Simulation summary

the Ru(CO)2 adsorbate on the Al/Ru-terminated RuAl(110) facet was studied in optB88-vdW//rev-vdW-DF2 (remark: the same calculation in rev-vdW-DF2 missed its lab check), where its E_f (vs. Ru(s), CH4(g), H2O(g), H2(g)) equals 2.55 eV.
Zn replacing Si near the interface of an amorphous SiO2 layer on amorphous InGaZnO4 (2.1 Å into the amorphous SiO2 from interface 2, at a site bonded to 4 O, Fermi level at the VBM of amorphous InGaZnO4, against hcp Zn and Si) was studied in HSE (remark: one site in one model; includes a wider rearrangement of the stack; not converged with the cell's size; a hybrid's energy for a metal is a doubtful reference; not checked against measurements), where its defect formation energy E_f for q = +1 equals 7.98 eV, its defect formation energy E_f for q = 0 equals 7.18 eV, its defect formation energy E_f for q = -1 equals 9.08 eV and its defect formation energy E_f for q = -2 equals 10.92 eV.
Within optB88-vdW//rev-vdW-DF2, OH adsorbed on Si-terminated IrSi(011) (axes b < a < c) precovered with 5.1 OH per nm² (1.57 nm² cell) (remark: the same calculation in rev-vdW-DF2 missed its lab check on clean surfaces; the layer rearranges into a higher form than its reference, and a lower one may exist) is found to have an E_form using H2O gas and H2 gas as references of -0.15 eV and a ΔΔE_ads vs. clean surface (positive = weaker binding) of 1.15 eV.
Within optB88-vdW//rev-vdW-DF2, NH2N adsorbed on Pt(111) (remark: the same calculation in rev-vdW-DF2 missed its lab check) is found to have an E_form using NH3 gas and H2 gas as references of 1.39 eV.
interstitial F in amorphous In-Ga-Zn oxide (In:Ga:Zn = 3:1:2) (at a site where it rests at charge -1 as a fluoride ion, with F bonded to In at 2.18 Å, Ga at 2.32 Å, In at 2.34 Å, Zn at 2.50 Å, Fermi level at the conduction band minimum, against ½F2) was studied in HSE06 (relaxed in HSE06) (remark: a learned potential made the glass; not checked against measurements; one site in one model), where its E^f (q = -1) equals -2.77 eV.
the CH2CH2CH2CH2CH2CH2CH2CH ring adsorbed on Rh(100) was studied in rev-vdW-DF2 (remark: this method missed its lab check), where its E_form using CH4 gas and H2 gas as references equals 5.09 eV.
OOH on the (111) surface of iridium precovered with 7.8 CO species per nm² (A = 1.03 nm²) was studied in rev-vdW-DF2 (remark: this method missed its lab check on clean surfaces; the layer rearranges into a higher form than its reference, and a lower one may exist; an adsorbed state may be short-lived), where its E_form using H2O gas and H2 gas as references equals 3.55 eV and its ΔΔE_ads vs. clean surface (positive = weaker binding) equals 0.31 eV.
Within rev-vdW-DF2, adsorbed atomic H on Si-terminated CoSi2(111) precovered with PF3 at 1.8 × 10¹⁴ cm⁻² (A = 1.12 nm²) (remark: this method missed its lab check on clean surfaces) is found to have an E_form (ref. H2(g)) of -0.27 eV and a ΔΔE_ads vs. clean surface (positive = weaker binding) of 0.08 eV.
SiH2I adsorbed on Ni/Si-terminated NiSi(111) precovered with 8.6 CO per nm² (1.16 nm² cell) was studied in optB88-vdW//rev-vdW-DF2 (remark: the same calculation in rev-vdW-DF2 missed its lab check on clean surfaces; the surface itself rearranges; the layer rearranges into a higher form than its reference, and a lower one may exist), where its formation energy relative to SiH4(g), HI(g) and H2(g) equals -1.11 eV and its ΔΔE_ads vs. clean surface (positive = weaker binding) equals 0.78 eV.
Al(CH3CH(CH2)CH3)F(ads) on NiAl(100) (Al-terminated) was studied in RPBE//rev-vdW-DF2 (remark: the same calculation in rev-vdW-DF2 missed its lab check), where its E_f (vs. Al(s), CH4(g), HF(g), H2(g)) equals 0.74 eV.
Within RPBE//rev-vdW-DF2, cyclo[CCHCHCHCH] adsorbed on Si-terminated MnP-type RhSi(011) (axes b < a < c) precovered with 12.6 Si per nm² (A = 1.58 nm²) (remark: the same calculation in rev-vdW-DF2 missed its lab check on clean surfaces; the surface itself rearranges; the search may have missed a lower arrangement of the layer) is found to have an E_form using CH4 gas and H2 gas as references of 6.65 eV and a ΔΔE_ads vs. clean surface (positive = weaker binding) of -0.41 eV.
Zr_Si near the o-phase Hf0.5Zr0.5O2(100)/amorphous SiO2 heterointerface (5.9 Å into the amorphous SiO2 from interface 1, at a site bonded to 4 O, Fermi level at the VBM of orthorhombic Hf0.5Zr0.5O2, against hcp Zr and Si) was studied in HISS (remark: one site in one model; a hybrid's energy for a metal is a doubtful reference; not checked against measurements), where its defect formation energy E_f for q = 0 equals -1.59 eV.
Within HSE, P vacancy point defect near the junction of GaAs(001) and In0.5Ga0.5P lattice-coherent with it in the plane (6.3 Å into the In0.5Ga0.5P from interface 1, at a site bonded to 2 Ga + 2 In, Fermi level at the VBM of GaAs, against black P) (remark: one site in one model; not checked against measurements) is found to have a defect formation energy E_f for q = +1 of 2.11 eV, a defect formation energy E_f for q = 0 of 2.95 eV, a defect formation energy E_f for q = -1 of 3.78 eV and a defect formation energy E_f for q = -2 of 5.12 eV.
a Si vacancy near the interface of HfO2/SiO2 on Si0.5Ge0.5(001) strained in-plane to Si (7.4 Å into the Si0.5Ge0.5 from interface 1, the upper (001) face of Si0.5Ge0.5 against SiO2, at a site bonded to 4 Si, Fermi level at the VBM of Si0.5Ge0.5, against Si) was studied in HSE (remark: one site in one model; a nearby site is lower; a lower state of another sort isn't counted; not checked against measurements), where its defect formation energy E_f for q = 0 equals 3.81 eV.
Within HSE, V_In close to the interface of HfO2 and In-terminated InAs(001) (3.5 Å into the InAs from interface 2, the lower cation-terminated (001) face of InAs against HfO2, at a site bonded to 4 As, Fermi level at the VBM of InAs, against tetragonal In) (remark: one site in one model; a nearby site is lower; a lower state of another sort isn't counted; a hybrid's energy for a metal is a doubtful reference; not checked against measurements) is found to have a defect formation energy E_f for q = -3 of 4.61 eV.
Within HSE06 (relaxed in HSE06), Cl at an interstitial site in amorphous In-Zn oxide (In:Zn = 5:1 at. ratio) (at a site where it rests at charge -1 as a chloride ion, with Cl bonded to In at 2.65 Å, In at 2.74 Å, In at 2.82 Å, In at 2.93 Å, Fermi level at the conduction band minimum, against ½Cl2) (remark: a learned potential made the glass; not checked against measurements; one site in one model; includes a lasting rearrangement of the glass) is found to have an E^f (q = -1) of 0.13 eV.
Within optB88-vdW//rev-vdW-DF2, atomic H adsorbed on Ru/Si-terminated CsCl-type RuSi(110) precovered with 2.1 tmm per nm² (0.97 nm² cell, tmm: trimethylenemethane) (remark: the same calculation in rev-vdW-DF2 missed its lab check on clean surfaces) is found to have an E_form (ref. H2(g)) of -0.27 eV and a ΔΔE_ads vs. clean surface (positive = weaker binding) of -0.08 eV.
Within r2SCAN+rVV10//rev-vdW-DF2, CH2 on tetragonal WSi2(112), Si-terminated, precovered with CH3 (4.8 nm⁻²) (A = 1.24 nm²) (remark: the same calculation in rev-vdW-DF2 missed its lab check on clean surfaces) is found to have an E_form using CH4 gas and H2 gas as references of 0.93 eV.
Within optB88-vdW//rev-vdW-DF2, CCCC(C)O adsorbate on Al/Cu-terminated η2-CuAl(001) slab (axes b < c < a) (remark: the same calculation in rev-vdW-DF2 missed its lab check; the surface itself rearranges) is found to have a formation energy relative to CH4(g), H2O(g) and H2(g) of 8.43 eV.
adsorbed cyclic CCCCHCH on the Ti5Si3(0001) surface exposing both Si and Ti was studied in optB88-vdW//rev-vdW-DF2 (remark: the same calculation in rev-vdW-DF2 missed its lab check; the program warned about an electronic state), where its E_form using CH4 gas and H2 gas as references equals 4.35 eV.
an O vacancy near the interface of amorphous Al2O3 on monolayer MoS2 (in a-Al2O3, 2.6 Å from interface 2, site bonded to 3 Al, EF at the monolayer MoS2 VBM, referenced to molecular O2) was studied in r2SCAN+rVV10 (remark: one site in one model; a nearby site is lower; a lower state of another sort isn't counted; not converged with the cell's size; a lower structure may be missing; not checked against measurements), where its defect formation energy E_f for q = +2 equals 3.16 eV.
Within HSE, interstitial O near the interface of HfO2 on GaN(0001) (1.0 Å into the amorphous HfO2 from interface 1, the Ga face, (0001), of GaN against HfO2, bonded to 2 Ga + 1 N at charge +2, bonded to 1 Ga + 2 Hf at charge -2, Fermi level at the VBM of GaN, against O2 molecules) (remark: one site in one model; includes a wider rearrangement of the stack; the defect moves or rebonds away from this site; not converged with the cell's size; not checked against measurements) is found to have a defect formation energy E_f for q = -2 of 2.57 eV.
Cu(cyclo[CH2CH2CHCHCH2CHCHCH])(hfac) adsorbed on Al/Cu-terminated θ-CuAl2(101) (hfac: hexafluoroacetylacetonate) was studied in r2SCAN+rVV10//rev-vdW-DF2 (remark: the same calculation in rev-vdW-DF2 missed its lab check; a bond is so stretched that an adsorbate may be little more than its pieces), where its energy of formation from Cu(s), CH4(g), H2O(g), HF(g) and H2(g) equals 17.27 eV.
Within r²SCAN, a substitutional carbon defect (C_Si) near the SiO2-on-SiC interface (4H polytype, (1-100) plane) (0.3 Å into the amorphous SiO2 from interface 1, at a site bonded to 1 C + 3 O, Fermi level at the VBM of 4H-SiC, against graphite and Si) (remark: one site in one model; includes a wider rearrangement of the stack; involves a charge that breaks a bond of the interface's own; not checked against measurements) is found to have a defect formation energy E_f for q = -2 of 10.11 eV.